Calculated properties

crystal; space group; case; functional; remark; result
YMg2Ga4; C2/c, no. 15; -; RPBE; -; RPBE ΔE_ads(*H) -0.22 eV
Ba8Nb7O24(0001) slab; P3m1, no. 156; -; RPBE; -; RPBE ΔE_ads(*H) 0.577 eV
Y3Co(010) slab; Pnma, no. 62; -; RPBE; -; RPBE ΔE_ads(*H) -0.96 eV
CaAuSn(011) slab; Imm2, no. 44; -; RPBE; -; "RPBE ΔE_ads(*H) -0.413 eV; E_ads of CO (RPBE) -0.48 eV; ΔE_H* − ΔE_CO* from RPBE 0.06 eV"
C36 NbZn2; P63/mmc, no. 194; -; RPBE; -; "RPBE ΔE_ads(*H) -0.69 eV; E_ads of OH (RPBE) -1.362 eV; ΔE_H* − ΔE_OH* from RPBE 0.68 eV"
ZnAl2GeN4; Pmn21; (010) surface; RPBE; -; RPBE ΔE_ads(*H) -1.50 eV
Heusler Rh2CuSn(110) slab; Fm-3m, no. 225; -; RPBE; -; "RPBE ΔE_ads(*H) -0.49 eV; E_ads of CO (RPBE) -1.78 eV; ΔE_H* − ΔE_CO* from RPBE 1.29 eV"
YMgAg(11-21) slab; P-62m, no. 189; -; RPBE; -; "RPBE ΔE_ads(*H) -0.777 eV; E_ads of CO (RPBE) -1.47 eV; ΔE_H* − ΔE_CO* from RPBE 0.69 eV"
Ti4WIr3; I4/mmm, no. 139; -; RPBE; −1.05 eV on another face; RPBE ΔE_ads(*H) -0.646 eV
Ni2TaGa(110) slab; Fm-3m, no. 225; -; RPBE; -; RPBE ΔE_ads(*H) -0.66 eV
CaCu2Sn2(112) slab; P4/nmm, no. 129; slab: large; RPBE; -; "RPBE ΔE_ads(*H) -0.268 eV; E_ads of CO (RPBE) -0.70 eV; ΔE_H* − ΔE_CO* from RPBE 0.43 eV"
NaSn3As3; Pmc21; (010) surface; RPBE; relaxed again to a volume 12% larger than its try's; RPBE ΔE_ads(*H) 0.76 eV
Hf6C; P-31m, no. 162; -; RPBE; −1.01 eV on another face; RPBE ΔE_ads(*H) -0.76 eV
RuO2(110) slab; P42/mnm, no. 136; -; RPBE; -; "RPBE ΔE_ads(*H) -1.01 eV; RPBE ΔE_ads(*S) 0.54 eV; ΔE_H* − ΔE_S* (RPBE) -1.55 eV"
SrV3O6(110) slab; Immm, no. 71; -; RPBE; relaxed again to an a axis 7% longer than its try's; RPBE ΔE_ads(*H) 0.30 eV
SrCu5P3; Cmcm, no. 63; -; RPBE; −0.35 eV and −0.19 eV on other faces; RPBE ΔE_ads(*H) 0.087 eV